Computed values

At the DFT (PBE) level, a film with its surfaces parallel to the (101) planes of cobalt distannide (film thickness ~8 Å) shows a theoretical bandgap of 0.0 eV. At the HSE06@PBE level, the (110) surface of rock-salt CsF [Fm-3m] (8.4 Å film) shows a theoretical bandgap of 6.2 eV. Experiment gives bulk CsF (Fm-3m) a band gap of 10.0 eV.